Computed values

the gas-phase dissociative ionization e⁻ + GeCl2(NMe2) → GeCl(NMe2) + Cl⁺ + 2 e⁻ / r²SCAN-D4//ωB97X-D3(BJ) (remark: not checked against measurements) / reaction threshold energy from thermochemistry at 0 K 15.23 eV
I atom elimination from SiClI upon gas-phase electron capture to leave the SiCl⁻ anion / CCSD(T)//ωB97X-D3(BJ) (remark: not checked against measurements) / reaction threshold energy from thermochemistry at 0 K 1.64 eV
gas-phase dissociative electron attachment e⁻ + Zr(NMe2)(OH) → Zr(OH)⁻ + NMe2 / B2GP-PLYP-D3(BJ)//ωB97X-D3(BJ) (remark: not checked against measurements; a ground state's spin is unsure; spin-contaminated) / reaction threshold energy from thermochemistry at 0 K 3.45 eV
reaction SiOCl(g) + e⁻ → SiO⁺(g) + Cl(g) + 2e⁻ / CCSD(T)//ωB97X-D3(BJ) (remark: not checked against measurements) / reaction threshold energy from thermochemistry at 0 K 13.32 eV
gas-phase dissociative electron attachment e⁻ + MoO(OMe) → MoO + OCH3⁻ / r²SCAN-D4//ωB97X-D3(BJ) (remark: not checked against measurements) / reaction threshold energy from thermochemistry at 0 K 2.97 eV
gas-phase dissociative ionization e⁻ + Si(nPr)F3 → Si(nPr)F2 + F⁺ + 2 e⁻ / B2GP-PLYP-D3(BJ)//ωB97X-D3(BJ) (remark: not checked against measurements) / reaction threshold energy from thermochemistry at 0 K 24.36 eV
H atom elimination upon electron attachment to isolated GeH₂(OH₂) yielding GeH(OH₂)⁻ as fragments held weakly together / PBE0-D3(BJ)//ωB97X-D3(BJ) (remark: not checked against measurements) / reaction threshold energy from thermochemistry at 0 K 1.70 eV
ionizing collision of an electron with a free SiH₂FI molecule producing SiHFI + H⁺ + 2e / PBE0-D3(BJ)//ωB97X-D3(BJ) (remark: not checked against measurements) / reaction threshold energy from thermochemistry at 0 K 17.30 eV
the gas-phase dissociative electron attachment e⁻ + As(O)H → AsO⁻ + H / ωB97M-V//ωB97X-D3(BJ) (remark: not checked against measurements) / reaction threshold energy from thermochemistry at 0 K 1.20 eV
dissociative electron attachment to gas-phase NiF yielding F⁻ and Ni / PBE0-D3(BJ)//ωB97X-D3(BJ) (remark: not checked against measurements) / reaction threshold energy from thermochemistry at 0 K 0.93 eV
ionizing collision of an electron with a free CoI₃ molecule producing CoI₂ + I⁺ + 2e / r²SCAN-D4//ωB97X-D3(BJ) (remark: not checked against measurements; includes a large, rough spin-orbit shift) / reaction threshold energy from thermochemistry at 0 K 11.96 eV
gas-phase dissociative electron attachment e⁻ + MoO2Me → Mo(O)Me + O⁻ / CCSD(T)//ωB97X-D3(BJ) (remark: not checked against measurements; some of this molecule's thresholds have a large triples correction) / reaction threshold energy from thermochemistry at 0 K 5.24 eV